Computed values

Crystal & System & Method & Remark & Formation energy [eV] \\
\hline
half-Heusler MgPtSb & neutral Mg-site vacancy, pure-element reservoirs, 24-atom supercell & GGA-PBE & - & 2.2 \\
C15 Laves phase TaV2 & neutral vanadium-site vacancy, V-rich case, periodic cell with 24 atoms & WC & doubtful: it includes the strain energy of another functional's geometry & 3.0 \\